formula & symmetry & system & method & remark & ω$_{max}$(Γ) [1/cm] \\
\hline
orthorhombic Mn$_2$PtFe$_3$ & Cmmm, #65 & using the Fe$_3$PtPd$_2$ cell parameters & r2SCAN & without LO-TO splitting & 286 \\
gamma'-molybdenum monocarbide & - & external pressure of 8 GPa & HSE06 & without LO-TO splitting & 749 \\
tetragonal GaMnLa & P4/nmm, #129 & - & PBEsol & not the ground state; without LO-TO splitting & 232 \\
Ga4C3 & R-3m & -1.6% biaxial strain in the (0001) plane & PBEsol & without LO-TO splitting & 677 \\